DFT results

Within PBEsol, scandium zirconium phosphide (ScZrP) (space group P4/nmm, tetragonal) (cell parameters taken from ScTiP) is found to have an electrical resistivity at 300 K of 34.8 μΩ cm.